Within r2SCAN+D3(BJ)-ATM, a neutral Li interstitial in SnTi2O6 in C2 (36-atom cell) is found to have a net μ_spin per cell of 1 μB and a highest spin moment of any atom of 0.101 μB.

Within PBE, substitutional iron on the copper site (FeCu) in tetragonal CuAl₄ in No. 139 (site fraction 1/5) (remark: doubtful) is found to have a N(E) within ~0.4 eV of E_F of 0.371 states/eV per atom.

Neutral selenium on the tellurium site (SeTe) in rhombohedral PbCdSeTe in No. 160 (+3% biaxial epitaxial strain on (0001) (ordered-phase indexing), 28-atom simulation cell, elemental phases as reference) was studied in LDA, where its formation energy E_f equals -0.23 eV.

Within LDA, a (111)-oriented cubic Mo surface in No. 229 (4.6 Å thick film) is found to have an electron work function of 3.56 eV. When it is measured, the work function is 4.3 eV (single crystal, (111) face, thermionic emission).